Computed values

| crystal | case | method | remark | ¹⁷O QCC (C_Q) [MHz] |
|---|---|---|---|---|
| amorphous InGaZnO4 of low density (5.53 g/cm³) | O atom (bonded to 2 In and 1 Ga; 3.82 Å from the defect) at an O vacancy holding two H (charge +2; as one H on metal and a hydroxyl; the missing O was bonded to 1 In, 1 Ga and 1 Zn; nearest metals Zn at 1.9 Å, In at 2.1 Å, Ga at 2.7 Å, Zn at 3.4 Å and Zn at 3.4 Å) | HSE06 on r2SCAN geometries | such values missed their lab check; a learned potential made the glass | 3.93 |